Calculated properties

HfTiC [P3m1]
functional: r2SCAN
formation energy: -0.7 eV per atom

Bi2ZnVO6 [P4mm]
functional: r²SCAN+U
formation energy: -1.8 eV per atom